{"formula": "orthorhombic Ni₂Sr₂SiGe₅", "sg": "Amm2", "xc": "GGA-PBEsol", "bulk modulus [GPa]": 88}